Simulation summary

r²SCAN predicts that Ga2MoO4(SeO3)2 [Pnma] has a distance between the nearest selenium and oxygen atoms of 1.69 Å, a distance between the nearest molybdenum and oxygen atoms of 1.70 Å and a distance between the nearest gallium and oxygen atoms of 1.93 Å. r²SCAN predicts that Sr3MoO6 [C2/m] has a distance between the nearest molybdenum and oxygen atoms of 1.92 Å and a distance between the nearest strontium and oxygen atoms of 2.41 Å. r2SCAN+U gives Sr3Mo2O7 [Immm] a distance between the nearest molybdenum and oxygen atoms of 1.95 Å and a distance between the nearest strontium and oxygen atoms of 2.42 Å. r2SCAN+rVV10 predicts that SrCaZnSbAs [Cmc21] has a distance between the nearest zinc and arsenic atoms of 2.63 Å, a distance between the nearest zinc and antimony atoms of 2.68 Å, a distance between the nearest calcium and arsenic atoms of 2.97 Å and a distance between the nearest strontium and arsenic atoms of 3.23 Å. r2SCAN+rVV10 predicts that InSe3 [P1] has a NN Se–Se separation of 2.39 Å and a distance between the nearest indium and selenium atoms of 2.57 Å. r²SCAN gives defect chalcopyrite CdGa2S4 [I-4] a distance between the nearest gallium and sulfur atoms of 2.28 Å and a distance between the nearest cadmium and sulfur atoms of 2.54 Å. r²SCAN predicts that CaCuMg30O32 [P4/mmm] has a distance between the nearest copper and oxygen atoms of 1.96 Å, a distance between the nearest magnesium and oxygen atoms of 2.02 Å and a distance between the nearest calcium and oxygen atoms of 2.22 Å. r2SCAN+rVV10 gives BaPtAs [P213] a distance between the nearest platinum and arsenic atoms of 2.44 Å and a distance between the nearest barium and arsenic atoms of 3.31 Å.